| Compound | Space group | Theory | Remark | Result |
|---|---|---|---|---|
| Y2CoPd | P4/mmm | DFT (r2SCAN) | - | interband contribution to ε_2 at 3 eV 9.6; interband contribution to ε_2 at 5 eV 9.1 |
| Y5Bi4Se | No. 87 | r²SCAN+rVV10 | - | number of 4d electrons per yttrium atom in filled states 2.0; number of 6s electrons per bismuth atom in filled states 1.6; centroid of the occupied Bi 6s PDOS (E_F = 0) -11.35 eV; number of 6p electrons per bismuth atom in filled states 3.9; centroid of the occupied Bi 6p PDOS (E_F = 0) -2.80 eV; number of 4p electrons per selenium atom in filled states 4.7 |
| SrPbGeO4 | P212121 | r²SCAN shifted to the HSE06 gap with spin–orbit coupling | - | E_onset (direct absorption, α = 1/μm) 4.49 eV; calculated E_onset − E_g 0.01 eV; E_onset (direct absorption, α = 10/μm) 4.58 eV; α at 589 nm (direct transitions only) 0.00 per μm; photovoltaic efficiency limit of a 0.5 μm film from direct optical transitions 0.0 % |
| RbTlFeCl4 | No. 2 | r²SCAN+U+rVV10 | - | ΔE_f -1.48 eV per atom |
| Y4GaSeS2 | No. 10 | DFT (r2SCAN) | - | bulk modulus K 79 GPa |
| Sr3CaN2 | C2/m | r²SCAN+rVV10 | metallic, and in good metals electrons carry most of the heat | bulk/shear modulus ratio 2.54; longitudinal acoustic velocity 3.70 km/s; shear sound velocity 1.88 km/s; average elastic wave velocity v_m 2.11 km/s; Debye temperature (Θ_D) 207 K; minimum lattice thermal conductivity 0.45 W m⁻¹ K⁻¹ |
| C15H9F5N2O2SSe | No. 2 | r²SCAN+rVV10 | - | volume per atom 10.8 Å³ per atom |
| La7Pd5In6Ge3 | No. 174 | DFT (r2SCAN) | - | number of 5d electrons per lanthanum atom in filled states 2.1; centroid of the occupied La 5d PDOS (E_F = 0) -2.22 eV; number of 4f electrons per lanthanum atom in filled states 0.2; centroid of the occupied La 4f PDOS (E_F = 0) -1.63 eV; number of 4d electrons per palladium atom in filled states 9.2; centroid of the occupied Pd 4d PDOS (E_F = 0) -3.39 eV |
| In4S3 | No. 58 | r²SCAN+rVV10 | - | electron mass parallel to the a-axis 0.22 m_e; conduction-band effective mass along b 0.23 m_e; m_e* along c 0.24 m_e |
| Sr3YRhO6 | R-3c | DFT (r2SCAN) | - | electric field gradient V_zz at Sr 4.39 ×10²¹ V/m²; EFG asymmetry parameter η at the Sr site 0.50; Sr quadrupolar coupling constant C_Q (absolute value) 32.4 MHz; highest Sr NQR frequency 5.28 MHz; electric field gradient V_zz at Y -16.1 ×10²¹ V/m²; EFG asymmetry parameter η at the Y site 0.00 |
| NaLi2YCl6 | No. 146 | r²SCAN with spin–orbit coupling | - | r2SCAN-calculated gap including spin-orbit effects 5.67 eV |
| Bi-IV | Cmce | r²SCAN+rVV10 | - | real part of the dielectric function at 633 nm -24; Im(ε) at 633 nm 30 |
| CrSbO5 | C2/c | r²SCAN+U | - | magnetization M 0.00 μ_B/atom |
| Y2AgSi3 | No. 69 | DFT (r2SCAN) | - | mean atoms-in-molecules (AIM) charge on Y 1.66 e; mean atoms-in-molecules (AIM) charge on Ag -1.07 e; mean atoms-in-molecules (AIM) charge on Si -0.75 e |
| C13H11BrN2O3S | No. 4 | r²SCAN+rVV10 | - | hole eff. mass (b direction) 1.1 m_e |
| HfPdAgZn | No. 216 | DFT (r2SCAN) | - | 450 nm reflectance 38 %; 550 nm reflectance 31 %; 633 nm reflectance 55 %; 650 nm reflectance 59 % |